DFT results

Compound  Space group  Theory  Remark  Result  experiment
strontium platinum gallium oxide (Sr3PtGa10O20)  C2/m  HSE06 hybrid DFT  -  theoretical direct band gap 4.11 eV; theoretical band gap including spin-orbit coupling 3.72 eV; theoretical spin-orbit-corrected direct band-gap energy 3.91 eV  -
thallium bismuth uranium oxide (Tl2BiU3O12)  R-3m  r2SCAN meta-GGA  -  conduction-band effective mass parallel to the ab plane 6.7 m_e; electron mass parallel to the c-axis 3.9 m_e  -
Cu3Al2 intermetallic  R-3m  r2SCAN meta-GGA  -  elastic shear modulus 50.2 GPa; Young's modulus E 135 GPa; Poisson's coefficient ν 0.34; crystallographic density D_x 6.45 g cm⁻³; bulk modulus 142 GPa; universal anisotropy index (5G_V/G_R + K_V/K_R − 6) 12  Cu3Al2 (δ): Young's modulus 174.4 GPa (nanoindentation), density 6.25 g/cm³
lead samarium copper selenide (PbSmCuSe3)  Cmcm  r2SCAN+rVV10  -  hole effective mass along the a axis 1.2 m_e; hole effective mass along [010] 1.3 m_e; hole effective mass along the c axis 2.4 m_e  -
Rh4Pt3Zn  C2/m  r2SCAN meta-GGA  -  interband part of Im ε(ω) at a photon energy of 0.5 eV 219; interband part of Im ε(ω) at a photon energy of 0.75 eV 133; interband part of Im ε(ω) at a photon energy of 1 eV 96; interband part of Im ε(ω) at a photon energy of 1.25 eV 63; interband part of Im ε(ω) at a photon energy of 1.5 eV 46; interband part of Im ε(ω) at a photon energy of 2 eV 25  -
manganese nickel silicide (MnNi5Si)  P4/mmm  r2SCAN meta-GGA  -  real permittivity ε′ at 633 nm -0.29; imaginary part of the dielectric constant at a wavelength of 633 nm 30  -
rubidium samarium dysprosium sulfide (Rb3SmDy2S6)  C2/m  r2SCAN+rVV10  4f levels left out  theoretical bandgap 2.57 eV  -
oxygen difluoride  Pnma  r2SCAN+rVV10  -  theoretical bandgap 3.38 eV  -